| Crystal | System | Method | Remark | Result |
|---|---|---|---|---|
| hydroxylated monoclinic HfO2(-111), with 2.3 terminal OH and 2.3 bridging OH per nm² | reaction O-H* + MoO2Cl2 → O-MoO2Cl* + HCl at a full inhibitor layer of (dimethylamino)trimethylsilane (bound by SiMe3(NMe2) + H* → SiC3H9* + C2H7N; 3.1 per nm²), 1.31 nm² cell, gas at 10 Pa | transition-state theory on rev-vdW-DF2//r²SCAN+rVV10 | not checked against measurements; from a constrained structure, not a true saddle; the products lie above the transition state; with estimated vibrations | log₁₀ of the net reaction rate per surface site (s⁻¹) at 250 °C, side reactions ignored -13.1; log₁₀ of the net reaction rate per surface site (s⁻¹) at 400 °C, side reactions ignored -10.1; log₁₀ of the net reaction rate per surface site (s⁻¹) at 550 °C, side reactions ignored -8.2 |
| clean Cu(111) surface | reaction Ru(tmm)(CO)3 → Ru(tmm)(CO)2* + CO* (Ru(tmm)(CO)3 = tricarbonyl(trimethylenemethane)ruthenium) at a full inhibitor layer of isopropanol (bound by iPrOH → C3H7O* + ½ H2; 3.4 per nm²), less one molecule per cell,, 1.48 nm² surface unit cell, gas-phase pressure of 10 Pa | transition-state theory on rev-vdW-DF2//r²SCAN+rVV10 | not checked against measurements; from a constrained structure, not a true saddle; the inhibitors move aside, over an unknown barrier; the top may be a constrained point on the way into the layer; with estimated vibrations | Arrhenius activation energy for reaction from the adsorbed state (250 °C) 0.38 eV; log k (base 10, k in s⁻¹) for the surface reaction from the adsorbed state at 250 °C 8.9; base-10 logarithm of the reverse rate coefficient in s⁻¹ at 250 °C 3.9; log10 of the gross forward rate per site in s⁻¹ at 250 °C, not corrected for the reverse reaction -6.6 |
| α-cristobalite SiO2(101) with 4.9 Si-H per nm² | reaction Si-H* + Hf(MeCp)2Me(OMe) → Si-Hf(MeCp)2(OMe)* + CH4 (Hf(MeCp)2Me(OMe) = methoxo(methyl)bis(methylcyclopentadienyl)hafnium), 1.63 nm² cell, gas at 10 Pa | transition-state theory on rev-vdW-DF2//r²SCAN+rVV10 | this method missed its lab check on sticking probabilities; with estimated vibrations | log k (base 10, k in s⁻¹) for the surface reaction from the adsorbed state at 250 °C -6.3 |
| amorphous Ta₂O₅ with 4.7 OH/nm² | reaction [C2H3O2]H* + Ru(EtCp)2 → [C2H3O2]Ru(EtCp)* + EtCpH (Ru(EtCp)2 = bis(ethylcyclopentadienyl)ruthenium) at a full inhibitor layer of acetic acid (bound by AcOH + OH* → C2H3O2* + H2O; 3.9 per nm²), 1.27 nm² surface unit cell, gas-phase pressure of 10 Pa | transition-state theory on r²SCAN+rVV10 | not checked against measurements; one patch of a glass that a learned potential made; the reference layer relaxed to a lower form; the slab has a lower form; with estimated vibrations | log10 of the pre-exponential of the product desorption step in s⁻¹ at 250 °C 17.8 |
| clean Ru(0001) surface | reaction Hf(NMe2)4 → C8H23HfN4* + H* (by C-H scission; Hf(NMe2)4 = tetrakis(dimethylamido)hafnium) at a full inhibitor layer of pentanenitrile (bound by BuCN → C5H8N* + ½ H2; 2.5 per nm²), less one molecule per cell,, 1.57 nm² of surface per supercell | rev-vdW-DF2//r²SCAN+rVV10 | not checked against measurements; no path to this product was searched | energy of the adsorbed products relative to the separated reactants -1.90 eV |
| bare Mo(110) | reaction InCp → C5H4In* + H* (by C-H scission; InCp = (cyclopentadienyl)indium) at a full inhibitor layer of aniline (bound by aniline → C6H6N* + ½ H2; 2.6 per nm²), 1.54 nm² cell, gas at 10 Pa | transition-state theory on r²SCAN+rVV10 | not checked against measurements; an unconfirmed saddle; the inhibitors move aside, over an unknown barrier; with estimated vibrations | log10 of the frequency factor for reaction of the adsorbed molecule in s⁻¹ at 250 °C 12.1; log k (base 10, k in s⁻¹) for the surface reaction from the adsorbed state at 250 °C -7.1 |
| amorphous Si3N4 with 4.3 NH2 and 4.3 NH per nm², carrying the product of N-H* + Ru(EtCp)(NC4H4) → N-Ru(EtCp)* + pyrrole | reaction Ru(EtCp)* + H2 → RuH(EtCp)* + H* (with that H on an atom that held the fragment), 1.16 nm² of surface per supercell | ωB97M-V//r²SCAN+rVV10 | not checked against measurements; a higher saddle may lie on the way; a lower path may exist; its edge-sharing tetrahedra may be unusually reactive; one patch of a glass that a learned potential made; the precursor's own reaction is doubtful; the slab has a lower form | E_a from the adsorbed state 0.92 eV; energy of the transition state with respect to the separated reactants 0.80 eV |
| pristine TiN(100) | reaction LaCp3 → La(C5H5)2* + C5H5* (LaCp3 = tris(cyclopentadienyl)lanthanum), 1.16 nm² surface unit cell, gas-phase pressure of 10 Pa | transition-state theory on optB88-vdW//r²SCAN+rVV10 | r2SCAN+rVV10 missed its lab check on sticking probabilities; crowded by its periodic images; the path was followed in a higher electronic state; the product can fall back, so it assumes a further step that takes 1 s; with estimated vibrations | log₁₀ of the net reaction rate per surface site (s⁻¹) at 150 °C, side reactions ignored -2.0; log₁₀ of the net reaction rate per surface site (s⁻¹) at 250 °C, side reactions ignored -4.1; log₁₀ of the net reaction rate per surface site (s⁻¹) at 350 °C, side reactions ignored -5.7; log₁₀ of the net reaction rate per surface site (s⁻¹) at 450 °C, side reactions ignored -6.8 |